DFT results

HSE06 hybrid DFT predicts that RuPt5 in C2/m has a DOS within ~0.2 eV of EF of 0.956 states/eV per atom. r2SCAN meta-GGA predicts that D019 Ir3Mo (+0.75% isotropic strain within the (0001) plane) has a DOS within ~0.2 eV of EF of 0.583 states/eV per atom, an E_strained − E_unstrained of 3.415 meV/atom and a mean in-plane stress (negative in compression) of 5.119 GPa. SCAN+rVV10 gives B4AlSb3As2 in Imm2 (uniaxially strained by +0.75% along [001]) a DOS within ~0.2 eV of EF of 0.064 states/eV per atom. DFT (PBEsol) gives Al2TiSi in I-4m2 a DOS within ~0.2 eV of EF of 0.239 states/eV per atom, an average Fermi velocity of 2.863 10⁵ m/s, a polycrystalline shear modulus in the Voigt-Reuss-Hill approximation of 97.84 GPa, an E_Hill of 232.5 GPa, a C11 of 238.7 GPa and a C12 of 91.19 GPa. DFT-LDA predicts that NiIrBa2O6 in Fm-3m has a DOS within ~0.2 eV of EF of 1.327 states/eV per atom, a largest atomic spin magnetic moment of 0.000 Bohr magnetons and a spin polarization P close to the Fermi level of 27.51 %. rMS-RPBEl predicts that In2ZnTi in P4/mmm has a DOS within ~0.2 eV of EF of 0.330 states/eV per atom. PBEsol+SOC gives NiRh2Sb in I4/mmm a DOS within ~0.2 eV of EF of 1.191 states/eV per atom, a largest atomic spin magnetic moment of 0.224 Bohr magnetons and a largest orbital moment magnitude on any atom of 0.017 Bohr magnetons. HISS gives Mo2PtRh in Cmmm a DOS within ~0.2 eV of EF of 0.446 states/eV per atom and an average Fermi velocity of 6.708 10⁵ m/s. HSE06 hybrid DFT gives PdRhV6 in Pm-3 a DOS within ~0.2 eV of EF of 0.888 states/eV per atom. rev-vdW-DF2 predicts that BiIn4Sb2Se in I-42m has a DOS within ~0.2 eV of EF of 0.263 states/eV per atom. HSE06 hybrid DFT predicts that W2Cr in C2/m has a DOS within ~0.2 eV of EF of 0.367 states/eV per atom, a polycrystalline shear modulus in the Voigt-Reuss-Hill approximation of 166.2 GPa, an E_Hill of 423.1 GPa, a Voigt-Reuss-Hill Poisson ratio ν_VRH of 0.273, a polycrystalline longitudinal elastic wave velocity vl of 5.750 km s⁻¹ and a S-wave velocity of the polycrystalline material of 3.214 km s⁻¹. MS-B86bl gives AlB2-type NbB2 in P6/mmm (+2.4% shear strain between [11-20] and [0001]) a DOS within ~0.2 eV of EF of 0.337 states/eV per atom, an average Fermi velocity of 8.356 10⁵ m/s, an E_strained − E_unstrained of 3.911 meV/atom and a τ_shear of 5.574 GPa. MS-B86bl gives hexagonal Pd2Ge in P-62m (-1% biaxial strain in the (0001) plane) a DOS within ~0.2 eV of EF of 0.209 states/eV per atom, an E_strained − E_unstrained of 2.111 meV/atom and a mean in-plane stress (negative in compression) of -2.154 GPa. r2SCAN+D3(BJ)+SOC gives WTaGe2Si2 in C2/m a DOS within ~0.2 eV of EF of 0.239 states/eV per atom. DFT (PBEsol) gives CoRu3Nb2 in R-3m a DOS within ~0.2 eV of EF of 1.215 states/eV per atom, a polycrystalline shear modulus in the Voigt-Reuss-Hill approximation of 107.5 GPa, an E_Hill of 285.5 GPa, a C11 of 429.9 GPa, a C12 of 233.3 GPa and a C13 of 174.1 GPa. DFT (PBEsol) gives PdCu5 in R32 a DOS within ~0.2 eV of EF of 0.347 states/eV per atom. mBEEF gives PbAg2MgS4 in P-42m a DOS within ~0.2 eV of EF of 0.168 states/eV per atom. DFT (PBEsol) gives Mg2PtSrSi in I4mm a DOS within ~0.2 eV of EF of 0.429 states/eV per atom, a polycrystalline shear modulus in the Voigt-Reuss-Hill approximation of 28.90 GPa, an E_Hill of 75.32 GPa, a C11 of 102.6 GPa, a C12 of 28.84 GPa and a C13 of 52.22 GPa. optB88-vdW gives Bi2AsN in P4/mmm a DOS within ~0.2 eV of EF of 0.213 states/eV per atom. r2SCAN+D3(BJ)+SOC predicts that Nb2TiCN2 in I4/mmm has a DOS within ~0.2 eV of EF of 0.333 states/eV per atom. DFT-LDA predicts that PdCu2Ti3 in P4/mmm has a DOS within ~0.2 eV of EF of 1.340 states/eV per atom. r2SCAN meta-GGA predicts that MnNi2CuN in P4/mmm (remark: not the ground state) has a DOS within ~0.2 eV of EF of 0.515 states/eV per atom, a spin polarization P close to the Fermi level of -33.37 % and a largest atomic spin magnetic moment of 3.340 Bohr magnetons. r2SCAN meta-GGA gives VFe2Cu in I-4m2 (remark: doubtful) a DOS within ~0.2 eV of EF of 0.571 states/eV per atom, an average Fermi velocity of 3.132 10⁵ m/s, a spin polarization P close to the Fermi level of -42.99 % and a largest atomic spin magnetic moment of 2.609 Bohr magnetons. HSE06 hybrid DFT gives CuHf2ZrN in P4/mmm a DOS within ~0.2 eV of EF of 0.319 states/eV per atom, a polycrystalline shear modulus in the Voigt-Reuss-Hill approximation of 104.5 GPa, an E_Hill of 258.5 GPa, a C11 of 339.9 GPa, a C12 of 83.10 GPa and a C13 of 72.11 GPa. optB86b-vdW gives GaZnIr2 in P4/mmm a DOS within ~0.2 eV of EF of 0.223 states/eV per atom. HSE06 hybrid DFT gives Sc2ZrTe4 in Cmmm a DOS within ~0.2 eV of EF of 0.478 states/eV per atom. DFT (PBEsol) gives GaP (gallium(III) phosphide) in I4mm a DOS within ~0.2 eV of EF of 0.366 states/eV per atom, an average Fermi velocity of 8.456 10⁵ m/s, a ħω_p (directional average) of 6.759 eV, an in-plane Drude plasma frequency of 7.854 eV, a ħω_p,c of 3.699 eV and a directionally averaged resistivity–mean free path product of 10.71 10⁻¹⁶ Ω m². rVV10 gives 1T-zirconium ditelluride in P-3m1 (uniaxially strained by +1% along [11-20]) a DOS within ~0.2 eV of EF of 0.311 states/eV per atom, an average Fermi velocity of 4.093 10⁵ m/s, an E_strained − E_unstrained of 0.553 meV/atom and a uniaxial stress (+ tensile, − compressive) of 0.595 GPa. DFT (PBEsol) predicts that BaMgPd2Cd2 in P-3m1 has a DOS within ~0.2 eV of EF of 0.433 states/eV per atom. OFR2 predicts that Sn2Co2LaB in P4/mmm has a DOS within ~0.2 eV of EF of 0.500 states/eV per atom, a spin polarization P close to the Fermi level of 16.30 % and a largest atomic spin magnetic moment of 0.912 Bohr magnetons. AM05 predicts that Ga2CuNiCo in P3m1 has a DOS within ~0.2 eV of EF of 0.613 states/eV per atom. HISS+SOC gives Cu7Ge in Fm-3m a DOS within ~0.2 eV of EF of 0.220 states/eV per atom.